Calculated properties

formula & space group & case & method & remark & result \\
\hline
Ir8In(1 1 0) slab & I4/mmm, No. 139 & 11.6 Å film & r2SCAN & - & mean distance to the nearest neighbour 2.655 Å; distance between the film's outermost nuclei 9.621 Å; shortest distance between two atoms 2.605 Å \\
MgNbGa2 & P4/mmm, No. 123 & - & r2SCAN & - & lattice constant a 4.115 Å; lattice constant c 3.887 Å \\
Ta5V2C7 & R-3m, No. 166 & tungsten on the tantalum site (site 3 of 3), 20% W & PBEsol & - & density of states within about 0.4 eV of the Fermi level 0.418 states/eV per atom \\
ordered Mg0.5Cd0.5S(0 1 0) slab & Cm, No. 8 & 4.1 Å film & HSE06 & - & surface energy 0.42 J/m2 \\
Ta2Se & P4/nmm, No. 129 & freestanding sheet, 1 layer & HSE06+D3(BJ) & doubtful: it includes the strain energy of another functional's geometry & energy of formation -0.39 eV/atom \\
β-KP2SbSe6 & P21, No. 4 & - & CAM-B3LYP & - & calculated widest gap near the Fermi level 5.215 eV; calculated gap between filled and empty levels 5.215 eV \\
nickel disulfide (NiS2) & Pnnm, No. 58 & (1 0 0) surface, 9.0 Å film & PBEsol+DMFT & - & largest lasting moment of a d shell in the paramagnet 0.346 μB; largest instantaneous moment of a d shell 1.108 μB; mass enhancement of the quasiparticles 1.688 \\
Tl3SeF(0 1 0) slab & P21/m, No. 11 & 8.5 Å film & AM05 & - & electron affinity 2.39 eV \\
Ga6Te3SeS2 & Cm, No. 8 & - & HSE06+D3(BJ) & - & calculated widest gap near the Fermi level 1.551 eV; calculated gap between filled and empty levels 1.551 eV \\
TlCrO2Cl2 & Pmm2, No. 25 & - & HSE06 & - & calculated band gap 2.60 eV \\
Co3Ni & P63/mmc & (0001) surface, 7.9 Å film & HSE06 & doubtful: the cells may be in different spin or electronic states, so their differences needn't come from the stated change & net moment 1.66 μB/atom \\
Ti2Nb3Ru5 & - & (100) slab, about 13 Å thick ({211} on the underlying cubic axes), with Co for the outermost Ru & HISS & - & calculated band gap 0.00 eV \\